{"formula": "gaseous Co(SiH3)(CO)3⁺", "case": "doublet, rearranged, cation of: tricarbonyl(silyl)cobalt", "xc": "ωB97X-D3(BJ)", "Hirshfeld charge q(Co) [e]": 0.20, "Hirshfeld spin population on the Co atom": 1.15}